* Sc4Ir2Ga (R-3m): r2SCAN mean Sc Bader volume 11.4 Å^3, mean Ir Bader volume 33.8 Å^3, mean Ga Bader volume 20.2 Å^3
* Hf₃TaRh₂ (P4/mmm): r2SCAN mean Hf Bader volume 14.4 Å^3, mean Ta Bader volume 22.4 Å^3, mean Rh Bader volume 21.3 Å^3
* NiPt(NH₃)₄(C₂O₄)₂·4H₂O (I222): r²SCAN+U+rVV10 mean N Bader volume 14.9 Å^3, mean H Bader volume 2.5 Å^3, mean Ni Bader volume 8.7 Å^3, mean Pt Bader volume 24.5 Å^3, mean C Bader volume 5.3 Å^3, mean O Bader volume 17.4 Å^3
* Rb₄CeSc₃Te₈ (R-3m): r²SCAN+rVV10 mean Rb Bader volume 29.6 Å^3, mean Ce Bader volume 22.2 Å^3, mean Sc Bader volume 12.3 Å^3, mean Te Bader volume 48.2 Å^3